First-principles data

| crystal | space group | case | theory | calculated band gap [eV] |
|---|---|---|---|---|
| HgSnBi2 | Fm-3m | (110) surface, 10.8 Å film | HISS+SOC | 0.0 |
| BaAu2InBi | I-4m2 | - | HSE06 hybrid DFT | 0.0 |
| Mo₂NbW₄ | Fmm2, #42 | - | HISS | 0.0 |
| BiRuSc₂(110) | P4/mmm, #123 | 4.6 Å slab | r2SCAN meta-GGA | 0.0 |